DFT results

NiMoO(PO4)2 (Pnma) by r2SCAN+U -> electron occupation of the 3d subshell per nickel atom 8.2, occupied Ni 3d band centre relative to the VBM -2.75 eV, electron occupation of the 4d subshell per molybdenum atom 3.3, occupied Mo 4d band centre relative to the VBM -5.46 eV, electron occupation of the 3p subshell per phosphorus atom 1.0, occupied P 3p band centre relative to the VBM -5.80 eV
rhombohedral Ba4N2Cl (#166) by r2SCAN+rVV10 -> shortest Ba–N distance 2.75 Å, shortest Ba–Cl distance 3.29 Å
cubic FrMnF3 (#221) by hybrid DFT (HSE06) -> magnitude of the largest Mn magnetic moment within atomic spheres 4.34 Bohr magnetons
tetragonal Sr2CaAg3Bi4 (#115) by r2SCAN+rVV10 -> DOS at EF 0.14 per eV per atom
orthorhombic Cu3RhF8 (#21) by DFT (r2SCAN) -> logarithmic volume derivative of the magnetic moment 0.02, bulk modulus (K) 52.9 GPa
K2Mg3S4 (P2/c) by r2SCAN+rVV10 -> shortest Mg–S distance 2.41 Å, shortest K–S distance 3.29 Å
Ba2Ni2In3 (C2/m) by DFT (r2SCAN) -> electron occupation of the 5p subshell per barium atom 5.9, occupied Ba 5p band centre relative to EF -14.03 eV, electron occupation of the 3d subshell per nickel atom 9.0, occupied Ni 3d band centre relative to EF -1.39 eV, electron occupation of the 5s subshell per indium atom 1.3, occupied In 5s band centre relative to EF -5.61 eV
monoclinic Ba3RuO6 (#12) by DFT (r2SCAN) -> Ba 5d projected DOS at the Fermi level (states/eV per Ba atom) 0.089, Ru 4d projected DOS at the Fermi level (states/eV per Ru atom) 1.89, O 2p projected DOS at the Fermi level (states/eV per O atom) 0.41